Calculated properties

Crystal & Space group & Theory & Density of states within about 0.2 eV of the Fermi level [states/eV per atom] & Spin polarisation near the Fermi level [%] & Largest spin moment on one atom [μB] \\
\hline
MoPI & P-6m2, hexagonal & rev-vdW-DF2 & 0.820 & 54.51 & 1.526 \\